Calculated properties

Task: estimate the r2SCAN+rVV10 result for the reaction Hf(NMe2)4 → HfC8H24N4(H)* (in which the surface's O-H bond parts, with what it took from the surface in brackets; Hf(NMe2)4 = tetrakis(dimethylamido)hafnium) at a full inhibitor layer of benzenethiol (bound by PhSH + OH* → C6H5S* + H2O; 4.2 per nm²), less one molecule per cell, on amorphous HfO2 with 6.7 OH per nm² (1.19 nm² cell) (remark: an unconfirmed saddle; one patch of a glass that a learned potential made).
Answer: Bader atomic charge of the O atom taking part in the reaction, at the transition state -1.35 e, Bader atomic charge of the H atom taking part in the reaction, at the transition state 0.60 e and Bader atomic charge of the N atom taking part in the reaction, at the transition state -1.21 e

Task: estimate the r2SCAN on HSE06 geometries result for interstitial copper in α-quartz O2Si (charge 0, spin 1/2, about C2 symmetry, nucleus: O with 2 Si at 1.61 to 1.62 Å, 3.01 Å from the atom with the most spin, mean of 2 alike) (remark: this charge is never the stable one).
Answer: ¹⁷O quadrupolar coupling constant C_Q -5.09 MHz and Voronoi atomic spin population ρ 0.007 electrons

Task: estimate the optB88-vdW//rev-vdW-DF2 result for cleavage of hydrogen from surface-bound CH3CH2CH2N(CH3)CH3, with CH3CHCH2N(CH3)CH3 and H both staying adsorbed, on θ-CuAl2(001) terminated by aluminum (remark: not checked against measurements).
Answer: reaction energy at infinite separation of the adsorbed species -0.07 eV

Task: estimate the r2SCAN+rVV10 result for a surface O atom (bonded to Ti, and to Hf of the adsorbate; accepting an H bond from O; 0.2 Å above the adsorbate-free surface's top heavy atom) beside reacted HfCp(NMe2)3 (turned into C11H24HfN3 (with H from the slab, on O)) on hydroxylated anatase TiO2(001) surface (4.7 terminal OH/nm²) (coverage 0.78 per nm²) (remark: the real surface's full reconstruction is left out; other products may be lower).
Answer: d_O-Ti 1.76 Å, surface–adsorbate O–Hf bond length 2.33 Å and H···A hydrogen-bond length (accepted from O) 1.66 Å

Q: What does r2SCAN+rVV10 give for Be-doped rock-salt MgO (4 Be replacing Mg in 16 formula units) (lowest arrangement found, stress-free, space group Pmn21, pseudocubic axes a ≤ b ≤ c) (remark: not checked against measurements)?
A: The lattice constant a is 4.167 Å, the b-axis length is 4.167 Å, the unit cell parameter c is 4.168 Å, the V per formula unit is 18.10 Å³ and the max(abs(α − 90°), abs(β − 90°), abs(γ − 90°)) is 0.6 deg.

Q: What does r²SCAN give for wurtzite-structure Ga0.75Sc0.25N with 50% of its cation sites occupied by Al (stress-free, one quasi-random Al24Sc12Ga12N48 cell, single domain) (remark: the same calculation in r2SCAN+rVV10 missed its lab check)?
A: The piezoelectric strain constant d33 is 11.5 pm/V, the piezoelectric strain constant d31 is -4.4 pm/V, the piezoelectric strain constant d15 is -2.7 pm/V and the effective d33,f of a film clamped by its substrate, along c is 7.40 pm/V.

Q: What does PBEsol (partly with r2SCAN force constants) + T-matrix and Boltzmann transport give for C on Si's site in diamond cubic Si (Fd-3m) (neutral, 1e20 defects/cm³) (remark: the same calculation in r2SCAN missed its lab check)?
A: The phonon thermal conductivity degradation (T = 300 K) is 24 % and the 300 K thermal resistivity rise due to defects is 2.4 m K/kW.

Task: estimate the HSE06 result for a regular Si-Si bond + S near the SiO2/Si(001) interface (model 2) (1.9 Å into the Si from interface 1) (remark: one site in one model; one charge is only metastable; the passivant doesn't stay bonded at the defect; the defect moves or rebonds away from this site; this method missed its lab check).
Answer: E_t − E_v (+2/0), Si -0.36 eV and E_t − E_v (+1/0), Si -0.62 eV